Computed values

Calculations on N on O's site in Ba6Sc2Al4O15 in P2/c (site 2e at 0 0.72 0.25) with DFT-HSE06 yield a transition level above valence band (+3/+2) of 0.87 eV, a transition level below conduction band (+3/+2) of 4.50 eV, a transition level above valence band (+2/+1) of 1.96 eV, a transition level below conduction band (+2/+1) of 3.41 eV, a transition level above valence band (+1/0) of 2.01 eV and a transition level below conduction band (+1/0) of 3.36 eV.
Calculations on a statistically disordered mixed crystal of Sc2Te2.688S0.312 in Fddd, orthorhombic with r2SCAN+rVV10 yield a volume of 28.8 Å³/atom.
Calculations on an O dopant on a Sb site in BaMg2Sb2 in P-3m1, trigonal (in the growth environment that most promotes this defect) with r2SCAN+rVV10 with HSE06 band edges yield a formation energy with Fermi level in mid gap of 2.66 eV.
Calculations on the (001) surface of Sc2Te3 in Immm (ending in half a plane of Te over Sc, from the bulk band edges) with DFT-HSE06 yield an ionization potential of 5.60 eV.